Computed values

transfer of the cyclo-C(CHCH₃)CHCHCHCHCH ligand from the Ru adatom of Ru(cyclo-C(CHCH₃)CHCHCHCHCH)* to the Ru(0001) surface
functional: harmonic transition-state theory on rev-vdW-DF2
remark: this method missed its lab check on barriers
base-10 logarithm of the forward reaction rate constant in s⁻¹ at 200 °C: 8.7
base-10 logarithm of the forward reaction rate constant in s⁻¹ at 300 °C: 9.3
base-10 logarithm of the forward reaction rate constant in s⁻¹ at 400 °C: 9.8
log10 of the reverse rate constant in s⁻¹ at 300 °C, per site at unit coverages: 6.0

the reaction CCCHCHCCHO* → CCCHCHCCO* + H* on Mo(111)
functional: harmonic transition-state theory on RPBE//rev-vdW-DF2
base-10 logarithm of the forward reaction rate constant in s⁻¹ at 200 °C: 10.2
base-10 logarithm of the forward reaction rate constant in s⁻¹ at 300 °C: 10.7
base-10 logarithm of the forward reaction rate constant in s⁻¹ at 400 °C: 11.1
log10 of the reverse rate constant in s⁻¹ at 300 °C, per site at unit coverages: 4.6

Rh(cyclo[C(CHCH₃)CHCHCHCH])(chd)* → Rh(chd)* + cyclo[C(CHCH₃)CHCHCHCH]* on Rh(211), chd: 1,3-cyclohexadiene
functional: harmonic transition-state theory on optB88-vdW//rev-vdW-DF2
remark: the same calculation in rev-vdW-DF2 missed its lab check on barriers
base-10 logarithm of the forward reaction rate constant in s⁻¹ at 200 °C: 8.1
base-10 logarithm of the forward reaction rate constant in s⁻¹ at 300 °C: 8.9
base-10 logarithm of the forward reaction rate constant in s⁻¹ at 400 °C: 9.4
log10 of the reverse rate constant in s⁻¹ at 300 °C, per site at unit coverages: 3.0

reaction [CH3][N]1[SiH]2[N]([CH3])[C]12[CH3]* → cyclo[C(CH3)N(CH3)SiHN(CH3)]* on Ir(111)
functional: harmonic transition-state theory on optB88-vdW//rev-vdW-DF2
remark: the same calculation in rev-vdW-DF2 missed its lab check on barriers; a pose with a barely broken bond is lower; it probably has a faster way to split; further bonds break past the saddle
base-10 logarithm of the forward reaction rate constant in s⁻¹ at 200 °C: 8.5
base-10 logarithm of the forward reaction rate constant in s⁻¹ at 300 °C: 9.3
base-10 logarithm of the forward reaction rate constant in s⁻¹ at 400 °C: 9.8